tetragonal Ba₂SrCaTe₄ (space group I4/mmm, No. 139) / r2SCAN / hole effective mass m_h* harmonically averaged over directions 0.397 m_0 / highest Γ-point phonon frequency of the simulation cell 129.4 cm⁻¹ / mixing enthalpy with respect to P4/mmm BaSrTe₂ and P4/mmm BaCaTe₂ -0.574 meV/atom